First-principles data

HSE06 (partly with r²SCAN force constants) + T-matrix and Boltzmann transport run on α-alumina [R-3c], F replacing O, N_defect = 1e20 cm^-3, charge state +1, free-carrier scattering omitted (remark: the same calculation in r2SCAN missed its lab check on dopants that give free carriers; the defect's scattering is probably a little low) finished: in-plane (⊥ c) lattice thermal conductivity at room temperature = 34.4 W/mK, lattice contribution to the thermal conductivity in the c direction at room temperature = 36.1 W/mK
LDA run on zinc blende AlN doped with 20.8% B on the cation sites, relaxed lattice parameters and positions (zero stress), one Al38B10N48 SQS, no configurational averaging (remark: not checked against measurements) finished: energy relative to the wurtzite phase = 49.3 meV per formula unit
ωB97X-D3(BJ) run on gaseous NbOBr3, name: tribromooxoniobium finished: E_ZPE = 0.169 eV, harmonic wavenumber of the lowest-frequency vibration = 69 1/cm, highest ν_harm = 1089 1/cm
r2SCAN run on Ru (ruthenium) [P6_3/mmc], Al solute atom at an Ru lattice site, coherent TB on (10-11), (remark: not checked against measurements) finished: segregation energy at the smaller site in the fault plane (negative = bound) = -0.422 eV
transition-state theory on ωB97M-V//r²SCAN+rVV10 run on a-HfO2 (6.7 OH/nm²), (cyclopentadienyl)tris(dimethylamido)hafnium adsorbed on a full inhibitor layer of butyl(dimethylamino)dimethylsilane (bound by SiMe2(nBu)(NMe2) + H* → SiC6H15* + C2H7N; 2.5 per nm²), 10 Pa gas pressure, 1.19 nm² cell (remark: not checked against measurements; one patch of a glass that a learned potential made; with estimated vibrations) finished: log10 θeq of the intact molecule at 250 °C, neglecting reactions = -7.6
PBEsol in Quantum ESPRESSO on r²SCAN+rVV10 geometries run on short-circuited TiN(111)/Al0.67Sc0.33N(0001)/TiN(111) capacitor with a wurtzite film and Ti-terminated electrodes, idealized single-domain stack with sharp interfaces, film of 8 cation planes with minority cations ordered in zigzag chains, its in-plane lattice imposed on TiN (NaCl prototype) (remark: not checked against measurements; the electrode is strained by up to 5.6%) finished: out-of-plane E-field in the film (negative if depolarizing) = 5.5 MV/cm
rev-vdW-DF2 run on parallel-stacked HfSe2 (top)/ZrSe2 (bottom) bilayer in the AbC BcA configuration, stacking written from the bottom layer up, anion sites capitalized, lattice mismatch fully accommodated by strain (remark: not checked against measurements) finished: calculated VBM–CBM gap = 0.3 eV
PBE0-D3(BJ)//ωB97X-D3(BJ) run on gas-phase dissociative ionization e⁻ + Sn(OtBu)2 → Sn(OtBu) + OtBu⁺ (rearranged) + 2 e⁻ (remark: not checked against measurements) finished: thermochemical reaction threshold ΔE(0 K) = 9.32 eV
B2GP-PLYP-D3(BJ)//ωB97X-D3(BJ) run on the gas-phase ion-pair formation e⁻ + InH2(OEt) → InH(OEt)⁺ + H⁻ + e⁻ (remark: not checked against measurements) finished: thermochemical reaction threshold ΔE(0 K) = 9.10 eV
LAK on r²SCAN geometries run on a-In-Zn-O (cation ratio In:Zn = 2:1), O atom (bonded to 2 In and 2 Zn; 3.45 Å from the defect) at interstitial H (charge +1; as a hydroxyl; nearest metals Zn at 2.7 Å, In at 2.7 Å, In at 2.9 Å, Zn at 3.0 Å and In at 3.2 Å) (remark: such values missed their lab check; a learned potential made the glass) finished: nuclear quadrupole coupling constant C_Q of ¹⁷O = 3.20 MHz
r2SCAN run on hydrogen-occupied oxygen vacancy (one H) in amorphous In2O3, charge +1, H coordinated by 2 In (1.85 Å, 2.02 Å), nearest-neighbour O of H at 2.58 Å (remark: a learned potential made the glass; this method's wavenumbers just missed their lab check) finished: wavenumber of the stiffest harmonic H mode = 1575 1/cm, QTAIM charge of H = -0.47 e
RPBE run on P substituting for Si at the Σ11 (113)[1-10] symmetric tilt grain boundary in fluorite NiSi2, one solute atom per 0.72 nm² (remark: not checked against measurements) finished: solute segregation energy to the energetically preferred site from a substitutional site in bulk NiSi2 (negative if bound) = -0.55 eV